Formula  Case  Method  Surface formation energy [J m⁻²]
T2-phase Nb5GeB2  (102)-oriented surface  r2SCAN meta-GGA  2.67